DFT results

In migration along the Σ5 (210)[001] symmetric tilt grain boundary in fcc Cu was studied in RPBE (remark: the same calculation in r2SCAN missed its lab check; may depend on the cell's width), where its migration energy of the substitutional indium–copper vacancy complex along [001] equals 1.18 eV and its migration energy of the substitutional indium–copper vacancy complex along [1-20] equals 1.18 eV.